{"compound": "GaHf4GeC2", "space_group": "P-6m2, no. 187", "method": "HSE06", "V/N [Å³ per atom]": 16}
{"compound": "AgScSe2", "space_group": "P42/m", "method": "OFR2", "formation enthalpy [eV atom⁻¹]": -0.9}